Computed values

crystal; symmetry; case; functional; remark; total spin magnetic moment of the cell [Bohr magnetons]; maximum local spin moment [Bohr magnetons]
AlCl3; R-3c; neutral interstitial Al, 32-atom supercell; SCAN; doubtful; 0.481; 0.078
CaRh2O4; Fd-3m; substitutional F impurity at the O site, 12.5% F doping; DFT (PBE); -; 1; 0.500
Mg3P2; P-3m1; neutral Mg vacancy (6-fold site), 30-atom cell; DFT (PBEsol); doubtful: the moment doesn't fit the electron count, so bands are partly filled on this k-mesh; 0.833; 0.038
otavite (CdCO3); -; substitutional Ga impurity at the Cd site, 25% Ga doping; DFT (PBEsol); doubtful; 0.440; 0.163
Al2InGaO6; P-3m1; Cl substituting for O (next to 1 Al and 3 Ga), 16.7% Cl; HSEsol; doubtful; 0.439; 0.208
KLaC4; C2; neutral vacant La site, 24-atom supercell; r2SCAN meta-GGA; -; 0.999; 0.094
tetragonal spinel Mn3O4; -; neutral vacant Mn site (site 1 of 2), 28-atom supercell; r2SCAN+rVV10; not the ground state; 45; 3.952
wurtzite GaN; P63mc; neutral Ga vacancy, 36-atom cell; vdW-DF-cx; -; 2.967; 0.565